Simulation summary

When CsRb3S2 in P-4m2 is calculated with DD-r2SCANH, the calculated smallest valence-to-conduction band gap at the same k-point is 4.075 eV.
We ran HSE06+D3 on SbAlCl6 in #12 (-1% biaxial strain in the (010) plane) and found that its unit-cell parameter a is 14.48 Å, its cell parameter along the b axis is 11.69 Å, its c lattice constant is 6.430 Å, its density is 2.354 g cm⁻³, its mean distance to the closest neighbouring atom is 2.206 Å and its shortest Sb nearest-neighbour distance is 2.317 Å.
When Hf2CS MAX phase is calculated with HSE06, the density of states N(E) averaged over approximately EF ± 0.2 eV is 0.138 states/eV per atom.
When Fe5Co3Ni6 in #8 is calculated with PBEsol, the net spin moment is 1.51 Bohr magnetons per atom.